DFT results

Q: What does rev-vdW-DF2 give for Si2H6_ads → SiH3SiH2_ads + H_ads on silicon-terminated TaSi2(10-12) (remark: it probably has a faster way to split; the saddle is mainly another motion than the bond's breaking; further bonds break past the saddle)?
A: The Si-H distance in the transition state (breaking bond) is 2.35 Å, the magnitude of the transition state's imaginary frequency (rigid slab) is 566 cm-1, the net Bader charge on the adsorbate in the transition state is -1.10 e and the zero-point correction to the forward barrier is -0.09 eV.

Q: What does rev-vdW-DF2 give for SiHOC(CH3)(CHC(CH3)(O))(a) → SiOC(CH3)(CHC(CH3)(O))(a) + H(a) on molybdenum(110)?
A: The Si-H distance in the transition state (breaking bond) is 1.88 Å, the magnitude of the transition state's imaginary frequency (rigid slab) is 493 cm-1, the net Bader charge on the adsorbate in the transition state is -1.75 e and the zero-point correction to the forward barrier is -0.06 eV.

Q: What does rev-vdW-DF2 give for the elementary step SiH2Cl* → SiHCl* + H* over the silicon-terminated (021) facet of C49-phase TiSi2 (axis convention a < c < b) (remark: the barrier may be too low, as DFT didn't follow the whole path)?
A: The Si-H distance in the transition state (breaking bond) is 2.23 Å, the magnitude of the transition state's imaginary frequency (rigid slab) is 311 cm-1, the net Bader charge on the adsorbate in the transition state is -0.71 e and the zero-point correction to the forward barrier is -0.08 eV.

Q: What does rev-vdW-DF2 give for the elementary step Si3H8(ads) + F(ads) → SiH3SiH2SiH2(ads) + HF(ads) on CsCl-type RuSi(110) with Ru/Si termination?
A: The Si-H distance in the transition state (breaking bond) is 2.16 Å, the H-F distance in the transition state (forming bond) is 1.13 Å, the magnitude of the transition state's imaginary frequency (rigid slab) is 624 cm-1, the net Bader charge on the adsorbate in the transition state is 0.32 e and the zero-point correction to the forward barrier is -0.08 eV.

Task: estimate the rev-vdW-DF2 result for the reaction SiHI2* → SiI2* + H* on Si-terminated MnP-type RhSi(011) (axes b < a < c).
Answer: Si-H distance in the transition state (breaking bond) 2.43 Å, magnitude of the transition state's imaginary frequency (rigid slab) 384 cm-1, net Bader charge on the adsorbate in the transition state 0.22 e and zero-point correction to the forward barrier -0.07 eV

Q: What does rev-vdW-DF2 give for Cl* + Si3H8* → HCl* + SiH3SiH2SiH2* on Si-terminated tetragonal MoSi2(112)?
A: The Si-H distance in the transition state (breaking bond) is 1.80 Å, the H-Cl distance in the transition state (forming bond) is 1.70 Å, the magnitude of the transition state's imaginary frequency (rigid slab) is 821 cm-1, the net Bader charge on the adsorbate in the transition state is -0.40 e and the zero-point correction to the forward barrier is -0.11 eV.

Task: estimate the rev-vdW-DF2 result for the dissociation of SiH3Cl* into SiH2Cl* and H* on the Si-terminated HfSi(210) surface (lattice parameters b < c < a) (remark: it probably has a faster way to split).
Answer: Si-H distance in the transition state (breaking bond) 2.04 Å, magnitude of the transition state's imaginary frequency (rigid slab) 448 cm-1, net Bader charge on the adsorbate in the transition state -0.91 e and zero-point correction to the forward barrier -0.08 eV

Task: estimate the rev-vdW-DF2 result for the reaction SiH4* + I* → SiH3* + HI* on Si-terminated NbSi2(10-12) (remark: a lower path, on which other bonds change too, may exist).
Answer: Si-H distance in the transition state (breaking bond) 2.53 Å, H-I distance in the transition state (forming bond) 1.90 Å, magnitude of the transition state's imaginary frequency (rigid slab) 505 cm-1, net Bader charge on the adsorbate in the transition state -0.64 e and zero-point correction to the forward barrier -0.12 eV

Q: What does rev-vdW-DF2 give for the reaction SiH3* → SiH2* + H* on Si-terminated ZrSi2(021) (axes c < a < b)?
A: The Si-H distance in the transition state (breaking bond) is 2.18 Å, the magnitude of the transition state's imaginary frequency (rigid slab) is 648 cm-1, the net Bader charge on the adsorbate in the transition state is -0.53 e and the zero-point correction to the forward barrier is -0.10 eV.

Q: What does rev-vdW-DF2 give for the reaction SiHF3* → SiF3* + H* on Si-terminated PtSi(011) (axes b < a < c)?
A: The Si-H distance in the transition state (breaking bond) is 1.65 Å, the magnitude of the transition state's imaginary frequency (rigid slab) is 152 cm-1, the net Bader charge on the adsorbate in the transition state is -0.29 e and the zero-point correction to the forward barrier is -0.09 eV.

Task: estimate the rev-vdW-DF2 result for SiH3F_ads → SiH2F_ads + H_ads on silicon-terminated CoSi2(111).
Answer: Si-H distance in the transition state (breaking bond) 1.70 Å, magnitude of the transition state's imaginary frequency (rigid slab) 238 cm-1, net Bader charge on the adsorbate in the transition state -0.22 e and zero-point correction to the forward barrier -0.05 eV

Task: estimate the rev-vdW-DF2 result for cleavage of hydrogen from surface-bound SiH3Br, with SiH2Br and H both staying adsorbed, on tetragonal WSi2(112) terminated by silicon.
Answer: Si-H distance in the transition state (breaking bond) 1.71 Å, magnitude of the transition state's imaginary frequency (rigid slab) 78 cm-1, net Bader charge on the adsorbate in the transition state -0.35 e and zero-point correction to the forward barrier -0.04 eV

Q: What does rev-vdW-DF2 give for the reaction SiH* → H* + Si* on Si-terminated TiSi(210) (axes b < c < a)?
A: The Si-H distance in the transition state (breaking bond) is 2.03 Å, the magnitude of the transition state's imaginary frequency (rigid slab) is 305 cm-1, the net Bader charge on the adsorbate in the transition state is -0.63 e and the zero-point correction to the forward barrier is -0.08 eV.

Task: estimate the rev-vdW-DF2 result for the step SiH4* + Br* → SiH3* + HBr* on Mo3Si(110) with Si termination.
Answer: Si-H distance in the transition state (breaking bond) 2.14 Å, H-Br distance in the transition state (forming bond) 1.60 Å, magnitude of the transition state's imaginary frequency (rigid slab) 104 cm-1, net Bader charge on the adsorbate in the transition state -0.47 e and zero-point correction to the forward barrier -0.10 eV

Q: What does rev-vdW-DF2 give for the reaction SiHCl2* → SiCl2* + H* on Ni/Si-terminated NiSi(111)?
A: The Si-H distance in the transition state (breaking bond) is 1.90 Å, the magnitude of the transition state's imaginary frequency (rigid slab) is 112 cm-1, the net Bader charge on the adsorbate in the transition state is -0.45 e and the zero-point correction to the forward barrier is -0.09 eV.

Task: estimate the rev-vdW-DF2 result for the surface dissociation step SiHF* + * → SiF* + H* on Si/Ti-terminated Ti5Si3(0001) (remark: the program warned about an electronic state; the barrier may be too low, as DFT didn't follow the whole path).
Answer: Si-H distance in the transition state (breaking bond) 2.24 Å, magnitude of the transition state's imaginary frequency (rigid slab) 61 cm-1, net Bader charge on the adsorbate in the transition state -1.27 e and zero-point correction to the forward barrier -0.04 eV